Compound  Functional  Dopant-induced volume change ΔV [Å³]  Energy left over after taking out the dopant atom [eV]  Residual volume change after dopant removal (absolute value) [Å³]
arsenic replacing silicon at site 3 (surrounded by 6 Ti and 2 Si) in atomic plane 1 of sample 11 of an amorphous Ti0.50Si0.50 contact on silicon  DFT (r2SCAN)  2.16  6e-05  0.068
substitutional Se on Si site 1, coordinated by 2 Ti and 2 Si, on the film side of the interface between Si and amorphous Ti0.50Si0.50 (wide sample 9)  DFT (r2SCAN)  2.26  0.0010  0.83
Sn for Si in plane 3 (site 2, with 4 Si as neighbours) at a contact of amorphous Ti0.33Si0.67 on Si, sample 4  DFT (r2SCAN)  7.04  0.00033  0.10
boron dopant replacing silicon at site 2 of plane 2, next to 1 Ti, 1 Ge and 3 Si atoms, at the interface between Si0.5Ge0.5 and amorphous Ti0.50(Si,Ge)0.50 (sample 4)  DFT (r2SCAN)  -16.6  0.00086  0.50
Al-doped a-Ti0.50Si0.50/Si contact (wide-cell sample 3, dopant on Si site 3 in plane 5, with 4 Si neighbors)  DFT (r2SCAN)  3.29  0.00017  0.28
B-doped a-Ti0.50Si0.50/Si contact (sample 11, dopant on Si site 1 in plane 3, with 4 Si neighbors)  DFT (r2SCAN)  -11.9  0.00088  0.19
Ga substituting for Ge in the film of an amorphous Ti0.50(Si,Ge)0.50 contact on Si0.5Ge0.5 (site 1, 5 Ti and 1 Ge neighbors, sample 13)  DFT (r2SCAN)  -1.95  0.00030  0.12
sample 4 of Si0.5Ge0.5 contacted by amorphous Ti0.33(Si,Ge)0.67 with the Si atom at site 2 of plane 3 (adjacent to 1 Ge and 3 Si) replaced by S  DFT (r2SCAN)  11.1  0.0011  0.12
sample 15 of Si0.5Ge0.5 contacted by amorphous Ti0.50(Si,Ge)0.50 with the Si atom at site 1 of plane 2 (adjacent to 2 Ge and 2 Si) replaced by P  DFT (r2SCAN)  0.0874  0.00077  0.10
phosphorus replacing silicon at site 1 (surrounded by 1 Ti and 4 Si) in atomic plane 2 of sample 7 of an amorphous Ti0.50Si0.50 contact on silicon  DFT (r2SCAN)  -2.27  0.00032  0.11
sample 3 of Si0.5Ge0.5 contacted by amorphous Ti0.50(Si,Ge)0.50 with the Si atom at site 1 of plane 4 (adjacent to 1 Ge and 3 Si) replaced by Al  DFT (r2SCAN)  -1.07  0.0022  0.75
As-doped a-Mo0.33Si0.67/Si contact (sample 4, dopant on Si site 1 in plane 2, with 4 Si neighbors)  DFT (r2SCAN)  2.19  0.00075  0.44
Sb substituting for Ge in plane 5 (site 3, 3 Ge and 1 Si neighbors) at the a-Ti0.50(Si,Ge)0.50/Si0.5Ge0.5 interface, sample 9  DFT (r2SCAN)  12.6  0.0023  0.91
substitutional In on Si site 10, coordinated by 4 Ti and 3 Si, on the film side of the interface between Si and amorphous Ti0.50Si0.50 (wide sample 10)  DFT (r2SCAN)  10.4  0.00018  0.36
substitutional S on Si site 24, coordinated by 7 Ti and 2 Si, on the film side of the interface between Si and amorphous Ti0.50Si0.50 (wide sample 6)  DFT (r2SCAN)  -2.80  0.00081  0.044
Ga-doped a-Ti0.50Si0.50/Si contact (sample 9, dopant on Si site 4 in plane 4, with 4 Si neighbors)  DFT (r2SCAN)  0.00712  0.00095  0.14
carbon replacing silicon at site 1 (surrounded by 1 Ti and 4 Si) in atomic plane 1 of sample 4 of an amorphous Ti0.50Si0.50 contact on silicon  DFT (r2SCAN)  -7.05  2e-05  0.12
In-for-Ge substitution at site 2 in plane 1 of the a-Ti0.50(Si,Ge)0.50-on-Si0.5Ge0.5 contact (coordination 2 Ti + 2 Ge + 2 Si, sample 4)  DFT (r2SCAN)  5.94  0.00050  0.050
As for Ge in the film (site 7, with 4 Ti and 1 Ge as neighbours) at a contact of amorphous Ti0.50Ge0.50 on Ge, sample 2  DFT (r2SCAN)  -0.897  0.00017  0.028
P for Si in plane 4 (site 1, with 4 Si as neighbours) at a contact of amorphous Pt0.50Si0.50 on Si, sample 3  DFT (r2SCAN)  -0.358  0.00018  0.11
Sb-doped a-Ti0.50Si0.50/Si contact (sample 1, dopant on Si site 1 in plane 2, with 4 Si neighbors)  DFT (r2SCAN)  10.1  0.00060  0.020
boron replacing silicon at site 3 (surrounded by 3 Co and 2 Si) in atomic plane 1 of sample 4 of an amorphous Co0.50Si0.50 contact on silicon  DFT (r2SCAN)  -8.47  -0.022  0.56